| crystal | symmetry | system | method | bond length r(B–O) in the defect centre [Å] |
|---|---|---|---|---|
| MgO | Fm-3m | B on Mg's site, charge -1, C4v symmetry | HSE06 at r2SCAN's lattice | 1.342 |